When rock-salt MnN is calculated with r2SCAN meta-GGA, the shear modulus is 131 GPa and the Young's modulus of elasticity is 323 GPa. When the (110) surface plane of Ac in #225 is calculated with r2SCAN meta-GGA, the work function is 2.88 eV.